First-principles data

MoWSe4, ultrathin sheet | rev-vdW-DF2 | formation enthalpy -0.52 eV per atom
MoReS3Te in P3m1 | DFT-LDA (remark: doubtful: it includes the strain energy of another functional's geometry) | formation enthalpy -0.52 eV per atom